Simulation summary

[harmonic transition-state theory on RPBE//rev-vdW-DF2] SiBr(CH3)3* dissociation into SiBr(CH3)2* and CH3* on Mo(110) (remark: the path may rise further; only an estimate, as no saddle converged; further bonds break past the saddle): log10 of the reaction probability per collision from the gas (300 °C) = -15.2
[harmonic transition-state theory on optB88-vdW//rev-vdW-DF2] Ru(acac)3* → Ru(acac)2* + acac* on H-precovered Ru(0001) (7.5 H/nm²), 1.59 nm² cell, acac: acetylacetonate (remark: the same calculation in rev-vdW-DF2 missed its lab check on clean surfaces' barriers; any barrier to entering the layer is left out; DFT didn't follow the whole path; may be too fast, as any rise to the separated fragments isn't counted): log10 of the reaction probability per collision from the gas (300 °C, if the layer doesn't block it) = 0.0